DFT results

r2SCAN run on Mn4Pd4Pt5 (space group I4/m, No. 87) finished: near-Fermi-level density of states (DOS, window half-width ≈ 0.4 eV) = 0.555 states/eV per atom, spin polarization around the Fermi energy = 8.33 %, largest on-site spin moment = 4.117 μ_B
r2SCAN run on C14H24N2NiO15P4 (space group C2/c, No. 15), under 0.5 GPa finished: largest on-site spin moment = 1.684 μ_B
HISS run on Cr3Se4 (space group P-1), +3% biaxial strain in the (001) plane finished: largest on-site spin moment = 3.375 μ_B [observed: unstrained Cr3Se4 (C2/m): ordered moment = 3 μB (for Cr, 4.2 K, Cr II site)]
r2SCAN+D3(BJ) run on C5H13N3O3 (space group P-1, No. 2), biaxially strained by -1% in the (001) plane finished: E(ε) − E(0) = 0.294 meV atom⁻¹, mean in-plane stress (negative in compression) = -0.392 GPa
vdW-DF-cx run on Mn8N (space group Fm-3m, No. 225) (remark: doubtful) finished: E_f = -0.20 eV atom⁻¹
r2SCAN run on CoPt2Ni9 (space group P-3m1, No. 164), biaxially strained by -1% in the (0001) plane finished: near-Fermi-level density of states (DOS, window half-width ≈ 0.4 eV) = 0.907 states/eV per atom, spin polarization around the Fermi energy = -66.59 %, largest on-site spin moment = 1.997 μ_B, E(ε) − E(0) = 3.443 meV atom⁻¹, mean in-plane stress (negative in compression) = -4.786 GPa
r2SCAN run on BaZr4O9 (space group Pmmn, No. 59) finished: calculated density = 4.952 g/cc, average nearest-neighbour interatomic distance = 2.063 Å, lattice parameter a = 3.997 Å, b-axis lattice constant = 15.93 Å, lattice constant c = 6.808 Å, ⟨dNN⟩ (Zr site, 6-fold coordination) = 2.117 Å
r2SCAN run on Sn5Ge3Si2 (space group Imm2) finished: near-Fermi-level density of states (DOS, window half-width ≈ 0.2 eV) = 0.050 states/eV per atom